Computed values

Q: What does DFT-HSE06 give for a neutral W-on-Ti antisite in B2 Ti1 W1 in Amm2 (28-atom supercell)?
A: The density of states within about 0.4 eV of the Fermi level is 0.218 states/eV per atom.

Task: estimate the DFT-r2SCAN result for the Nb1 W1(001) surface in P4/nmm (6.5 Å thin film).
Answer: mean distance to the nearest neighbour 2.707 Å, distance between the film's outermost nuclei 4.585 Å and shortest distance between two atoms 2.707 Å

Task: estimate the DFT-PBEsol result for a (110)-oriented film of C5 Nb4 V1 (thickness ≈ 9 Å, indexed as {321} in the underlying cubic cell, Ta substituted for the outermost Nb).
Answer: calculated band gap 0.0 eV

Q: What does HISS give for the (110) surface of Zr4NiZn3 in P4/mmm (4.6 Å film)?
A: The calculated band gap is 0.0 eV.

Q: What does r²SCAN+SOC give for Zn on the Ga site in C3 Ga2 Ti5 in R-3m (1 out of 8)?
A: The density of states within about 0.4 eV of the Fermi level is 0.349 states/eV per atom.

Task: estimate the optPBE-vdW result for the (100) surface of InAu7Ge2 in I4/mmm (8.7 Å film) (remark: doubtful: it includes the strain energy of another functional's geometry).
Answer: surface energy 0.5 J/m²

Q: What does DFT-PBEsol give for In1 Sb1 Se2 in R-3m?
A: The energy of formation is -0.3 eV per atom.

Task: estimate the DFT-HSE06 result for the (11-20) surface of La2RhSe in R-3m (4.1 Å film).
Answer: calculated band gap 0.0 eV

Task: estimate the TPSS result for Si substituting for P (site 2 of 5) in In6P5As in Pm (1 in 10) (remark: doubtful: it includes the strain energy of another functional's geometry).
Answer: substitution energy 1.7 eV

Task: estimate the DFT-HSE06 result for neutral Ar in an interstitial position in Ag3 Al4 Ga1 Sr2 in P-4m2 (vs. pure elements, 30 atoms/cell) (remark: doubtful: it includes the strain energy of another functional's geometry).
Answer: defect formation energy 4.2 eV

Task: estimate the DFT-PBEsol result for H on the O site in O2 U1 in Fm-3m (1 out of 16).
Answer: substitution energy 4.7 eV

Q: What does HISS give for the Ag2 Au7 In2(110) surface in C2/m (12.4 Å thin film) (remark: doubtful: it includes the strain energy of another functional's geometry)?
A: The surface energy is 0.9 J/m².